With r²SCAN, of the electrons alone, we obtain for sulvanite-type copper tantalum selenide a n of 2.565 and a n_max − n_min of 0.000.
With r²SCAN, of the electrons alone, at long wavelengths, we obtain for KNbB2O6 (space group Pmn21) a n of 1.771 and a n_max − n_min of 0.030.
With r²SCAN, of the electrons alone, at long wavelengths, we obtain for Be2VO3F3 (space group C2) a n of 1.610 and a n_max − n_min of 0.076.
With r²SCAN, of the electrons alone, at long wavelengths, we obtain for thallium aluminum molybdate (TlAlMo2O8) (space group P-3m1) a n of 1.805 and a n_max − n_min of 0.057.
With r²SCAN, of the electrons alone, at long wavelengths, we obtain for Zn3In2O6 (space group R3m) a n of 2.113 and a n_max − n_min of 0.019.
Calculations on scandium carbodiimide (Sc2(CN2)3) (space group P6322) with r²SCAN, of the electrons alone, at long wavelengths yield a n of 2.082 and a n_max − n_min of 0.724.
With r²SCAN, of the electrons alone, at long wavelengths, we obtain for Li3TlF6 (space group R3) a n of 1.547 and a n_max − n_min of 0.020.
With PBEsol, of the electrons alone, we obtain for orthorhombic mercury(II) oxide a n of 2.450 and a n_max − n_min of 0.417. Experimentally, it has a refractive index of 2.37 (yellow) and a size of the birefringence of 0.28 (montroydite, at 671 nm, greatest minus least index, Li light).
Calculations on PbLaLuS4 (space group Pnma) with PBEsol, of the electrons alone, at long wavelengths yield a n of 2.952 and a n_max − n_min of 0.060.
Calculations on Sr3Sc2O5Cl2 (space group I4/mmm) with r²SCAN, of the electrons alone, at long wavelengths yield a n of 1.908 and a n_max − n_min of 0.038.
Calculations on hafnium tetrafluoride (HfF4) (space group P42/m) with r²SCAN, of the electrons alone, at long wavelengths yield a n of 1.615 and a n_max − n_min of 0.001. When HfF4 (C2/c) is measured, the size of the birefringence is 0.04 (at 589 nm).
With r²SCAN, of the electrons alone, at long wavelengths, we obtain for rubidium metaborate (RbBO2) (space group R-3m) a n of 1.402 and a n_max − n_min of 0.114.
Calculations on BiAlO3 (space group R3m) with r²SCAN, of the electrons alone, at long wavelengths yield a n of 2.304 and a n_max − n_min of 0.076.
Calculations on CaBeB2O5 (space group I-4) with r²SCAN, of the electrons alone, at long wavelengths yield a n of 1.509 and a n_max − n_min of 0.038.
Calculations on KNO (space group P21/m) with r²SCAN, of the electrons alone, at long wavelengths yield a n of 1.550 and a n_max − n_min of 0.213.
With r²SCAN, of the electrons alone, at long wavelengths, we obtain for Ho2ZnTiO6 (space group P21/m) a n of 2.211 and a n_max − n_min of 0.089.
Calculations on RbBiS2 (space group R-3m) with r²SCAN, of the electrons alone yield a n of 2.616.
With r²SCAN, of the electrons alone, at long wavelengths, we obtain for LiBeN (space group P4/nmm) a n of 2.030.
Calculations on potassium hexafluorogermanate (K2GeF6) (space group P63mc) with r²SCAN, of the electrons alone, at long wavelengths yield a n of 1.410 and a n_max − n_min of 0.008. As measured, K2GeF6 (P-3m1) has a refractive index of 1.381 (at 589 nm, least principal value).
Calculations on ThAg2As2 (space group P-3m1) with r²SCAN, of the electrons alone, at long wavelengths yield a n of 3.923 and a n_max − n_min of 0.192.
Calculations on AgInGeS4 (space group I-4) with r²SCAN, of the electrons alone yield a n of 2.467 and a n_max − n_min of 0.018.
Calculations on KH2F3 (space group Immm) with r²SCAN, of the electrons alone, at long wavelengths yield a n of 1.286 and a n_max − n_min of 0.080. Experiment gives KH2F3 (phase not stated) a refractive index of 1.311 (at 589 nm, middle principal value).
With r²SCAN, of the electrons alone, at long wavelengths, we obtain for Mg6SbAsN2 (space group Fm-3m) a n of 3.073 and a n_max − n_min of 0.000.
With r²SCAN, of the electrons alone, we obtain for Ca2ZnP2 (space group Cmc21) a n of 2.896 and a n_max − n_min of 0.056.